Simulation summary

Calculations on monoclinic KBa2AcO4 (space group P2/m) with r2SCAN meta-GGA yield a nearest neighbours (Ac–O) of 2.53 Å, a nearest neighbours (Ba–O) of 2.67 Å and a nearest neighbours (K–O) of 2.72 Å.
With r2SCAN meta-GGA, we obtain for Ba2Pt6ZnSn (space group C2/m) an electrons per atom (filled shells, Ba 5p) of 6.0, a band centre from the Fermi level (filled shells, Ba 5p) of -13.05 eV, an electrons per atom (filled shells, Pt 5d) of 9.2, a band centre from the Fermi level (filled shells, Pt 5d) of -2.73 eV, an electrons per atom (filled shells, Zn 3d) of 10 and a band centre from the Fermi level (filled shells, Zn 3d) of -7.00 eV.
With r2SCAN meta-GGA, we obtain for monoclinic LaZn3Ga3 (space group P21/m) a volume of 19 Å³ per atom.
With r2SCAN meta-GGA, we obtain for tetragonal CrFe2Pd9 (space group P4/mmm) a resistivity times mean free path along worst axis of 17.5 ×10⁻¹⁶ Ω m² and a spin polarisation of current of 43 %.
Calculations on monoclinic Ti3O5(OH)2 (space group C2/m) with r2SCAN+rVV10 yield an energy above hull of 89 meV/atom, a cohesive energy of 5.99 eV/atom and a density of 3.12 g/cm³.
Calculations on monoclinic Pb(NH3)2F2 (space group C2/m) with r2SCAN + SOC yield a valence spin splitting of 0.00 meV, a valence spin splitting coefficient α of 0.00 eV Å, a conduction spin splitting of 0.00 meV and a conduction spin splitting coefficient α of 0.00 eV Å.
Calculations on Na2Ca2US6 (space group C2/m) with r2SCAN+rVV10 yield a quadrupole coupling size (Ca) of 1.11 MHz, a highest NQR line (Ca) of 0.236 MHz, a field gradient Vzz (U) of 5.64 ×10²¹ V/m² and a field gradient's asymmetry (U) of 0.16.
With r2SCAN+rVV10, we obtain for monoclinic Ba4PdSI2 (space group P2/m) a volume of 39 Å³ per atom.
Calculations on monoclinic Ca2LaBiO6 (space group P21/c) with r2SCAN meta-GGA yield a nearest neighbours (Bi–O) of 2.09 Å, a nearest neighbours (La–O) of 2.32 Å and a nearest neighbours (Ca–O) of 2.33 Å.
With r2SCAN + SOC, we obtain for monoclinic Ca2Hf3S8 (space group C2/m) a valence spin splitting of 0.00 meV, a valence spin splitting coefficient α of 0.00 eV Å, a conduction spin splitting of 0.00 meV and a conduction spin splitting coefficient α of 0.00 eV Å.
With r2SCAN meta-GGA, we obtain for LiRh(CO3)2 (space group R-3) a field gradient Vzz (Li) of -0.075 ×10²¹ V/m², a field gradient's asymmetry (Li) of 0.00, a quadrupole coupling size (Li) of 0.072 MHz, a highest NQR line (Li) of 0.036 MHz, a field gradient Vzz (Rh) of -0.42 ×10²¹ V/m² and a field gradient's asymmetry (Rh) of 0.00.
Calculations on orthorhombic Dy6Co2Ga (space group Immm) with r2SCAN meta-GGA yield an elastic constant (C11) of 104 GPa, an elastic constant (C12) of 34.7 GPa, an elastic constant (C13) of 39.3 GPa, an elastic constant (C22) of 95.1 GPa, an elastic constant (C23) of 33.1 GPa and an elastic constant (C33) of 97.6 GPa.
Calculations on tetragonal CuIn5Te8 (space group P-42m) with r2SCAN+rVV10 yield a field gradient Vzz (Cu) of -0.85 ×10²¹ V/m², a field gradient's asymmetry (Cu) of 0.00, a quadrupole coupling size (Cu) of 4.51 MHz and a highest NQR line (Cu) of 2.26 MHz.
With r2SCAN meta-GGA, we obtain for monoclinic Li3Rh2NpS6 (space group C2/m) a largest spin moment within a sphere of 3.31 μB.
Calculations on monoclinic Ca5Si2O8(CO3) (space group P21/c) with r2SCAN meta-GGA yield an electron mass (at 2° from c) of 0.64 m_e, an electron mass (at 2° from the normal to the bc plane) of 0.77 m_e and an electron mass (along b) of 0.78 m_e.
Calculations on tetragonal PtCrSnO6 (space group P42nm) with r2SCAN meta-GGA yield a hole mass (in the ab plane) of 2.1 m_e and a hole mass (along c) of 2.7 m_e.